First-principles data

crystal, space group, system, method, result
Hg4Se3Te, R3m, "+2.4% biaxial strain in the (11-20) plane, other dimensions held", LDA, calculated band gap 0.0 eV
Rb2CdO2, I4/mmm, -, PBEsol, second-order elastic constant C13 22.22 GPa; second-order elastic constant C33 78.05 GPa; second-order elastic constant C44 8.77 GPa; Poisson's ratio ν_H in the Hill approximation 0.310; aggregate compressional wave velocity V_P 3.180 km s⁻¹; polycrystalline shear wave velocity 1.668 km s⁻¹
tetragonal Sc2RuAgC, "P4/mmm, no. 123", -, vdW-DF2, ΔE_f -0.5 eV/atom
In2SbGaAlAs5, Cm, "+4.5% uniaxial strain along [001], other dimensions held", SevenNet-0 (machine-learned potential), lowest zone-center optical phonon frequency (negative if imaginary) 34.69 cm^-1
rhombohedral ZrV2C2, "R-3m, no. 166", -, MACE-MPA-0 (machine-learned potential), Voigt–Reuss–Hill shear modulus 66.70 GPa; Hill-averaged Young's modulus 179.0 GPa; second-order elastic constant C11 335.8 GPa; second-order elastic constant C12 91.41 GPa; second-order elastic constant C13 132.5 GPa; second-order elastic constant C33 317.6 GPa
Zn4S2SeTe, P-4m2, -, HSE06, calculated band gap 2.0 eV
rhombohedral Sc2SnO, "R-3m, no. 166", -, RPA@r2SCAN, ΔE_f -1.8 eV/atom
tetragonal GaAl2N3, "I4/mmm, no. 139", -2.4% biaxial strain in the (001) plane, PET-OMat-S (machine-learned potential), strain energy E_s 14.31 meV atom⁻¹; avg. in-plane stress (+ = tension) -11.49 GPa
triclinic Li2Na2ZrS3Se, "P1, no. 1", -, r2SCAN, calculated minimum vertical band gap 2.784 eV
MgSn2As2, Cmc21, -, PBEsol, compression modulus 45 GPa
orthorhombic RbNa2H3, "Immm, no. 71", -, mBEEF, direction-averaged hole mass m_h (harmonic mean) 1.803 m₀
cubic HfRu4Pt, "F-43m, no. 216", -, SevenNet-l3i5 (machine-learned potential), cell volume per atom 16 Å³/atom